| Compound | Space group | Functional | Remark | E$_{form}$ [eV atom⁻¹] |
|---|---|---|---|---|
| GaIn$_2$Sr$_6$Si$_3$ | C2 | DFT-PBEsol | - | -0.5 |
| Pt$_3$V$_2$ | I4/mmm | DFT-PBEsol | - | -0.6 |
| ordered SbScSe$_{0.5}$S$_{1.5}$Te | Cm | rVV10 | - | -1.0 |
| BaSrPtZn | R3m | vdW-DF3-opt1 | - | -0.6 |
| AgYSr$_2$Se$_4$ | P2/m | DFT (LDA) | - | -1.6 |
| WTiC | Cm | DFT (LDA) | doubtful: it includes the strain energy of another functional's geometry | -0.5 |
| Al$_2$AuNb | P4/mmm | r²SCAN+SOC | - | -0.5 |
| Lu$_4$Ba$_3$O$_9$ | R32 | vdW-DF-cx | doubtful: it includes the strain energy of another functional's geometry | -3.6 |
| ordered AlP$_{0.4}$As$_{0.2}$Sb$_{0.4}$ | I$\bar{4}$m2 | hybrid DFT (HSE06) | - | -0.5 |
| ordered K$_{0.5}$Li$_{0.5}$BeAs | P$\bar{3}$m1 | DFT-PBEsol | - | -0.4 |
| Ti3Cu2Pd | P4/mmm | DFT (LDA) | doubtful: it includes the strain energy of another functional's geometry | -0.2 |
| Ga2BNP2 | Cm | DFT (r2SCAN) | - | -0.4 |